Simulation summary

[TASK] oxygen vacancy with 2 incorporated hydrogen atoms near the interface of amorphous ZrO2 on amorphous Al2O3, 0.1 Å into the amorphous Al2O3 from interface 1 (remark: one site in one model; a metastable level in HSE06; a nearby site is lower; a lower state of another sort isn't counted; the same calculation in HSE06 missed its lab check): ε(+2/+1) − E_VBM, a-ZrO2 = 3.53 eV
[DFT (r2SCAN)] V_O defect in the interface region of a-ZrO2 on a-SiO2, 2.0 Å into the amorphous ZrO2 from interface 2, at a site bonded to 3 Zr (remark: one site in one model; one charge is only metastable; the glass itself may hold the carrier; not converged with the cell's size; a lower structure may be missing; the same calculation in HSE06 missed its lab check): ε(+2/+1) − E_VBM, a-ZrO2 = 4.07 eV